crystal  system  method  remark  result
amorphous phase of In-Ga-Zn-O with 3:2:1 cation stoichiometry  O atom (of those within 4 Å) whose 1s level changes most at an O vacancy (charge 0)  r²SCAN with a full core hole  such values missed their lab check; a learned potential made the glass; some sites may ionize in a larger cell; some sites aren't minima in HSE06; some sites include a lasting rearrangement of the glass  site-averaged O K-edge onset shift ΔE_onset for O bonded to 2 In and 1 Ga (7 sites, relative to the same atom in the defect-free cell) -0.23 eV; shift of the O K-edge absorption onset relative to the same atom without the defect, mean over the 3 sites bonded to 3 In -0.54 eV; shift of the O K-edge absorption onset relative to the same atom without the defect, mean over the 7 sites bonded to 1 In, 1 Ga and 1 Zn -0.18 eV; mean O K-edge XAS centroid shift over 32 sites, relative to the same atom in the defect-free structure 0.00 eV; shift in the centre of gravity of the O K-edge absorption with respect to the same atom in the absence of the defect, minimum across 32 sites -0.41 eV; defect-induced shift of the O K-edge XAS centroid for the same atom (highest of 32 sites) 0.92 eV
a-In2O3  O atom (neighbours In at 2.04 Å (which has 4 O), In at 2.07 Å (5 O), In at 2.13 Å (5 O); 2.83 Å from the defect) at an O vacancy (charge +2; the missing O was bonded to 3 In; nearest metals In at 2.3 Å, In at 2.4 Å, In at 3.3 Å, In at 3.4 Å and In at 4.0 Å)  LAK with a full core hole on r²SCAN geometries  such values missed their lab check; a learned potential made the glass; includes a lasting rearrangement of the glass  O K-edge absorption onset shift relative to the same atom without the defect 0.22 eV; O K-edge absorption centroid shift relative to the same atom without the defect -0.23 eV
amorphous In-Zn mixed oxide with a molar In-to-Zn ratio of 5:1  O atom (of a hydroxyl; neighbours Zn at 1.96 Å (which has 4 O), In at 2.21 Å (6 O), In at 2.39 Å (6 O); H at 1.009 Å; 1.01 Å from the defect) at interstitial H (charge +1; as a hydroxyl; nearest metals Zn at 2.4 Å, In at 2.6 Å, In at 2.7 Å, In at 2.8 Å and Zn at 2.8 Å)  r²SCAN with a full core hole  such values missed their lab check; a learned potential made the glass  O K-edge absorption onset shift relative to the same atom without the defect 2.24 eV; O K-edge absorption centroid shift relative to the same atom without the defect 1.28 eV
amorphous Ga-Zn mixed oxide with a molar Ga-to-Zn ratio of 5:1  O atom (neighbours Ga at 1.83 Å (which has 4 O), Ga at 1.90 Å (3 O), Zn at 1.99 Å (4 O); 3.01 Å from the defect) at an O vacancy (charge 0; the missing O was bonded to 2 Ga and 1 Zn; nearest metals Ga at 1.6 Å, Ga at 1.8 Å, Zn at 2.5 Å, Ga at 3.0 Å and Ga at 3.3 Å)  r²SCAN with a full core hole  such values missed their lab check; a learned potential made the glass  O K-edge absorption onset shift relative to the same atom without the defect -0.56 eV; O K-edge absorption centroid shift relative to the same atom without the defect 0.07 eV
amorphous In-Ga mixed oxide with a molar In-to-Ga ratio of 2:1  O atom (of a hydroxyl; neighbours In at 2.13 Å (which has 5 O), In at 2.14 Å (6 O); H at 0.977 Å; 0.98 Å from the defect) at interstitial H (charge +1; as a hydroxyl; nearest metals In at 2.6 Å, In at 2.8 Å, In at 2.8 Å, Ga at 3.3 Å and In at 3.6 Å)  LAK with a full core hole on r²SCAN geometries  such values missed their lab check; a learned potential made the glass  O K-edge absorption onset shift relative to the same atom without the defect 1.42 eV; O K-edge absorption centroid shift relative to the same atom without the defect 0.95 eV
amorphous Ga-Zn mixed oxide with a molar Ga-to-Zn ratio of 1:5  O atom (neighbours Zn at 1.94 Å (which has 4 O), Zn at 1.97 Å (4 O), Zn at 1.98 Å (4 O), Zn at 2.05 Å (3 O); 2.85 Å from the defect) at an O vacancy (charge 0; the missing O was bonded to 4 Zn; nearest metals Zn at 1.3 Å, Zn at 1.7 Å, Zn at 1.8 Å, Zn at 2.9 Å and Zn at 3.5 Å)  r²SCAN with a full core hole  such values missed their lab check; a learned potential made the glass  O K-edge absorption onset shift relative to the same atom without the defect -0.36 eV; O K-edge absorption centroid shift relative to the same atom without the defect 0.06 eV
amorphous In-Ga oxide (In:Ga = 1:5)  O atom (neighbours Ga at 1.83 Å (which has 4 O), Ga at 1.86 Å (4 O), In at 2.27 Å (5 O); 3.31 Å from the defect) at an O vacancy (charge 0; the missing O was bonded to 3 Ga; nearest metals Ga at 1.7 Å, Ga at 2.2 Å, Ga at 2.2 Å, Ga at 3.4 Å and Ga at 3.5 Å)  LAK with a full core hole on r²SCAN geometries  such values missed their lab check; a learned potential made the glass; includes a lasting rearrangement of the glass  O K-edge absorption onset shift relative to the same atom without the defect -0.52 eV; O K-edge absorption centroid shift relative to the same atom without the defect -0.46 eV
amorphous phase of In-Ga-Zn-O with 3:1:2 cation stoichiometry  O atom (neighbours Ga at 1.88 Å (which has 4 O), In at 2.08 Å (5 O), Zn at 2.16 Å (4 O), In at 2.28 Å (6 O); 2.06 Å from the defect) at an O vacancy (charge +2; the missing O was bonded to 1 In, 1 Ga and 1 Zn; nearest metals Zn at 1.8 Å, Ga at 2.0 Å, In at 2.6 Å, In at 3.3 Å and In at 3.4 Å)  r²SCAN with half a core hole  such values missed their lab check; a learned potential made the glass; the structure isn't a minimum in HSE06  O K-edge absorption onset shift relative to the same atom without the defect -0.15 eV; O K-edge absorption centroid shift relative to the same atom without the defect -0.43 eV
amorphous In-Zn mixed oxide with a molar In-to-Zn ratio of 1:2  O atom (neighbours Zn at 1.83 Å (which has 3 O), Zn at 2.07 Å (4 O), Zn at 2.08 Å (4 O), Zn at 2.09 Å (4 O); 2.38 Å from the defect) at an O vacancy (charge +2; the missing O was bonded to 1 In and 3 Zn; nearest metals Zn at 2.1 Å, Zn at 2.3 Å, In at 2.6 Å, Zn at 2.9 Å and Zn at 2.9 Å)  r²SCAN with a full core hole  such values missed their lab check; a learned potential made the glass  O K-edge absorption onset shift relative to the same atom without the defect -0.60 eV; O K-edge absorption centroid shift relative to the same atom without the defect -0.52 eV
low-density amorphous InGaZnO4 (4.75 g/cm³)  O atom (neighbours Ga at 1.82 Å (which has 4 O), Zn at 1.95 Å (4 O), In at 2.02 Å (6 O), In at 2.61 Å (6 O); 3.82 Å from the defect) at an O vacancy (charge +2; the missing O was bonded to 1 In, 1 Ga and 1 Zn; nearest metals Zn at 2.3 Å, In at 3.3 Å, Ga at 3.3 Å and In at 3.6 Å)  LAK with a full core hole on r²SCAN geometries  such values missed their lab check; a learned potential made the glass  O K-edge absorption onset shift relative to the same atom without the defect 0.24 eV; O K-edge absorption centroid shift relative to the same atom without the defect 0.12 eV
amorphous Ga-Zn mixed oxide with a molar Ga-to-Zn ratio of 2:1  O atom (neighbours Ga at 1.77 Å (which has 4 O), Ga at 1.85 Å (3 O), Zn at 2.20 Å (5 O); 3.14 Å from the defect) at an O vacancy (charge 0; the missing O was bonded to 2 Ga and 2 Zn; nearest metals Ga at 1.6 Å, Ga at 1.8 Å, Zn at 2.5 Å, Zn at 2.6 Å and Zn at 2.8 Å)  r²SCAN with a full core hole  such values missed their lab check; a learned potential made the glass  O K-edge absorption onset shift relative to the same atom without the defect -0.79 eV; O K-edge absorption centroid shift relative to the same atom without the defect 0.18 eV
amorphous phase of In-Ga-Zn-O with 2:1:3 cation stoichiometry  O atom (of a hydroxyl; neighbours Zn at 2.05 Å (which has 4 O), In at 2.20 Å (6 O), In at 2.50 Å (6 O); H at 0.970 Å; 0.97 Å from the defect) at interstitial H (charge +1; as a hydroxyl; nearest metals Zn at 2.4 Å, In at 2.5 Å, Zn at 2.7 Å, In at 2.7 Å and Ga at 3.0 Å)  LAK with a full core hole on r²SCAN geometries  such values missed their lab check; a learned potential made the glass; includes a lasting rearrangement of the glass  O K-edge absorption onset shift relative to the same atom without the defect 1.61 eV; O K-edge absorption centroid shift relative to the same atom without the defect 0.61 eV
amorphous In-Ga-Zn oxide (In:Ga:Zn = 2:1:1)  O atom (of a hydroxyl; neighbours Ga at 1.94 Å (which has 4 O), Zn at 2.19 Å (5 O), Zn at 2.31 Å (4 O); H at 0.973 Å; 0.97 Å from the defect) at interstitial H (charge +1; as a hydroxyl; nearest metals Zn at 2.4 Å, Ga at 2.5 Å, In at 2.7 Å, Zn at 2.8 Å and Ga at 3.1 Å)  r²SCAN with half a core hole  such values missed their lab check; a learned potential made the glass  O K-edge absorption onset shift relative to the same atom without the defect 2.23 eV; O K-edge absorption centroid shift relative to the same atom without the defect 1.08 eV
amorphous phase of In-Ga-Zn-O with 5:1:3 cation stoichiometry  O atom (neighbours Zn at 2.02 Å (which has 4 O), In at 2.04 Å (4 O), Zn at 2.13 Å (4 O), In at 2.23 Å (6 O); 2.51 Å from the defect) at an O vacancy (charge +2; the missing O was bonded to 2 In and 2 Zn; nearest metals In at 2.1 Å, Zn at 2.2 Å, In at 2.6 Å, Zn at 2.8 Å and In at 3.4 Å)  r²SCAN with a full core hole  such values missed their lab check; a learned potential made the glass  O K-edge absorption onset shift relative to the same atom without the defect -0.89 eV; O K-edge absorption centroid shift relative to the same atom without the defect -0.31 eV
amorphous In-Zn mixed oxide with a molar In-to-Zn ratio of 1:5  O atom (of a hydroxyl; neighbours Zn at 2.01 Å (which has 4 O), Zn at 2.10 Å (4 O), In at 2.15 Å (5 O); H at 0.997 Å; 1.0 Å from the defect) at interstitial H (charge +1; as a hydroxyl; nearest metals Zn at 2.4 Å, Zn at 2.4 Å, Zn at 2.5 Å, Zn at 2.6 Å and Zn at 2.7 Å)  LAK with a full core hole on r²SCAN geometries  such values missed their lab check; a learned potential made the glass; includes a lasting rearrangement of the glass  O K-edge absorption onset shift relative to the same atom without the defect 2.10 eV; O K-edge absorption centroid shift relative to the same atom without the defect 1.42 eV
amorphous In-Ga-Zn oxide (In:Ga:Zn = 2:1:2)  O atom (neighbours Ga at 1.85 Å (which has 4 O), Zn at 2.04 Å (4 O), In at 2.07 Å (5 O); 1.38 Å from the defect) at an O vacancy (charge +2; the missing O was bonded to 2 In and 1 Ga; nearest metals Ga at 2.0 Å, In at 2.4 Å, In at 2.4 Å, Zn at 3.1 Å and Ga at 3.3 Å)  LAK with a full core hole on r²SCAN geometries  such values missed their lab check; a learned potential made the glass  O K-edge absorption onset shift relative to the same atom without the defect -0.22 eV; O K-edge absorption centroid shift relative to the same atom without the defect 0.48 eV
amorphous In-Ga-Zn oxide (In:Ga:Zn = 2:2:1)  hydroxyl's O at interstitial H (charge +1)  LAK with a full core hole on r²SCAN geometries  such values missed their lab check; a learned potential made the glass; some sites include a lasting rearrangement of the glass  site-averaged O K-edge onset shift ΔE_onset for O bonded to 2 In and 1 Ga (3 sites, relative to the same atom in the defect-free cell) 2.09 eV; site-averaged O K-edge onset shift ΔE_onset for O bonded to 2 In and 1 Zn (4 sites, relative to the same atom in the defect-free cell) 2.16 eV; shift of the O K-edge absorption onset relative to the same atom without the defect, mean over the 4 sites bonded to 3 In 1.93 eV; site-averaged O K-edge onset shift ΔE_onset for O bonded to 1 In and 1 Ga (5 sites, relative to the same atom in the defect-free cell) 1.34 eV; shift of the O K-edge absorption onset relative to the same atom without the defect, mean over the 4 sites bonded to 1 In, 1 Ga and 1 Zn 2.04 eV; site-averaged O K-edge onset shift ΔE_onset for O bonded to 1 In and 1 Zn (3 sites, relative to the same atom in the defect-free cell) 1.84 eV
amorphous phase of In-Ga-Zn-O with 10:1:1 cation stoichiometry  O atom (of a hydroxyl; neighbours In at 2.25 Å (which has 6 O), In at 2.27 Å (6 O), In at 2.28 Å (6 O); H at 0.983 Å; 0.98 Å from the defect) at interstitial H (charge +1; as a hydroxyl; nearest metals In at 2.8 Å, In at 2.9 Å, In at 2.9 Å, In at 3.0 Å and In at 3.0 Å)  r²SCAN with half a core hole  such values missed their lab check; a learned potential made the glass; includes a lasting rearrangement of the glass  O K-edge absorption onset shift relative to the same atom without the defect 1.72 eV; O K-edge absorption centroid shift relative to the same atom without the defect 1.62 eV
amorphous In-Ga mixed oxide with a molar In-to-Ga ratio of 1:1  O atom (neighbours Ga at 1.89 Å (which has 4 O), Ga at 1.93 Å (4 O), Ga at 1.94 Å (4 O); 2.34 Å from the defect) at an O vacancy (charge 0; the missing O was bonded to 2 In and 2 Ga; nearest metals In at 2.0 Å, Ga at 2.0 Å, Ga at 2.4 Å, In at 2.9 Å and In at 3.4 Å)  LAK with a full core hole on r²SCAN geometries  such values missed their lab check; a learned potential made the glass  O K-edge absorption onset shift relative to the same atom without the defect -0.15 eV; O K-edge absorption centroid shift relative to the same atom without the defect -0.59 eV
amorphous In-Ga-Zn oxide (In:Ga:Zn = 1:1:2)  O atom (of those within 4 Å) whose 1s level changes most at an O vacancy (charge +2)  r²SCAN with half a core hole  such values missed their lab check; a learned potential made the glass; some sites aren't minima in HSE06; most sites include a lasting rearrangement of the glass  O K-edge onset shift relative to the same atom without the defect, averaged over 35 sites -0.25 eV; defect-induced shift of the O K-edge XAS onset for the same atom (lowest of 35 sites) -1.12 eV; O K-edge absorption onset shift relative to the same atom without the defect, maximum over 35 sites 0.87 eV; 1σ spread in the O K-edge onset shift across 35 sites 0.45 eV; site-averaged O K-edge onset shift ΔE_onset for O bonded to 1 Ga and 2 Zn (3 sites, relative to the same atom in the defect-free cell) -0.67 eV; site-averaged O K-edge onset shift ΔE_onset for O bonded to 1 Ga and 3 Zn (5 sites, relative to the same atom in the defect-free cell) 0.12 eV
amorphous In-Ga mixed oxide with a molar In-to-Ga ratio of 1:2  O atom (of a hydroxyl; neighbours Ga at 1.85 Å (which has 4 O), In at 2.35 Å (6 O), In at 2.49 Å (6 O); H at 1.013 Å; 1.01 Å from the defect) at interstitial H (charge +1; as a hydroxyl; nearest metals Ga at 2.4 Å, In at 2.8 Å, Ga at 2.8 Å, In at 3.0 Å and Ga at 3.1 Å)  r²SCAN with a full core hole  such values missed their lab check; a learned potential made the glass  O K-edge absorption onset shift relative to the same atom without the defect 1.96 eV; O K-edge absorption centroid shift relative to the same atom without the defect 1.10 eV
amorphous In-Ga-Zn oxide (In:Ga:Zn = 1:2:1)  O atom (neighbours Ga at 1.87 Å (which has 5 O), Ga at 1.88 Å (3 O), In at 2.08 Å (5 O); 2.57 Å from the defect) at an O vacancy (charge 0; the missing O was bonded to 1 In and 2 Ga; nearest metals Ga at 1.6 Å, Ga at 1.6 Å, In at 2.9 Å, Ga at 3.1 Å and Zn at 3.1 Å)  LAK with a full core hole on r²SCAN geometries  such values missed their lab check; a learned potential made the glass  O K-edge absorption onset shift relative to the same atom without the defect -0.41 eV; O K-edge absorption centroid shift relative to the same atom without the defect -0.05 eV
amorphous In-Ga oxide (In:Ga = 3:1)  O atom (of a hydroxyl; neighbours Ga at 2.05 Å (which has 6 O), In at 2.15 Å (6 O); H at 0.973 Å; 0.97 Å from the defect) at interstitial H (charge +1; as a hydroxyl; nearest metals Ga at 2.2 Å, In at 2.6 Å, In at 3.0 Å, Ga at 3.1 Å and In at 3.2 Å)  r²SCAN with half a core hole  such values missed their lab check; a learned potential made the glass  O K-edge absorption onset shift relative to the same atom without the defect 2.37 eV; O K-edge absorption centroid shift relative to the same atom without the defect 1.44 eV
amorphous Ga-Zn oxide (Ga:Zn = 1:1)  O atom (neighbours Ga at 1.89 Å (which has 4 O), Ga at 1.94 Å (5 O), Zn at 1.99 Å (3 O), Zn at 2.18 Å (4 O); 2.5 Å from the defect) at an O vacancy (charge 0; the missing O was bonded to 1 Ga and 3 Zn; nearest metals Zn at 1.5 Å, Ga at 1.7 Å, Zn at 1.8 Å, Zn at 2.5 Å and Ga at 3.3 Å)  r²SCAN with half a core hole  such values missed their lab check; a learned potential made the glass  O K-edge absorption onset shift relative to the same atom without the defect -0.11 eV; O K-edge absorption centroid shift relative to the same atom without the defect -0.09 eV